Computed values

| crystal | space group | functional | remark | ΔH_f [eV atom⁻¹] |
|---|---|---|---|---|
| Ni₆HfGe₄ | P6̄m2, #187 | DFT-r2SCAN | - | -0.4 |
| Sc4N2Se3 | C2/m | revTPSS | doubtful: it includes the strain energy of another functional's geometry | -1.8 |
| LaRhGa | P-62m | DFT-PBEsol | - | -0.8 |
| WSSe | P3m1, #156 | DFT (LDA) | doubtful: it includes the strain energy of another functional's geometry | -0.8 |
| Zr₄Ti₄Ag₃Au | I4mm, #107 | AM05 | doubtful: it includes the strain energy of another functional's geometry | -0.1 |
| TaRuGe | P6̄m2, #187 | PET-OMAD-S (machine-learned potential) | - | -0.4 |
| Ga₂P₂SnO₈ | P3̄, #147 | rev-vdW-DF2 | - | -1.9 |
| LuScNb₂Si₂ | Ima2, #46 | OFR2 | doubtful: it includes the strain energy of another functional's geometry | -0.7 |